transition-state theory on rev-vdW-DF2//r2SCAN+rVV10 (no better than guessing on published processes) predicts that the initial uptake of tetrakis(dimethylamido)hafnium after the inhibitor butanethiol (100 Pa; a layer with a one-molecule gap in each cell wherever it stays) on clean Pt(111) surface versus an a-HfO₂ surface with 6.7 OH groups per nm² (at 10 Pa precursor) (remark: this method missed its lab check on sticking probabilities; first steps on ideal surfaces, not a film's selectivity; one patch of a glass that a learned potential made; the limits are for a further step that takes 1 s or no time; this approach missed its lab check on selectivity; uptake on HfO2 is rough; uptake on Pt(111) is rough) has a log10 uptake-rate ratio, Pt(111) over HfO₂, at 150 °C (lower bound) of -24.8, a log10 uptake-rate ratio, Pt(111) over HfO₂, at 250 °C (lower bound) of -21.9, an upper limit of log10(R_Pt(111)/R_HfO₂) for uptake at 150 °C of -23.7 and an upper limit of log10(R_Pt(111)/R_HfO₂) for uptake at 250 °C of -19.2.